First-principles data

| formula | symmetry | method | enthalpy of formation [eV/atom] |
|---|---|---|---|
| NbCo2As3 | P2_1/c | r2SCAN+rVV10 | -0.24 |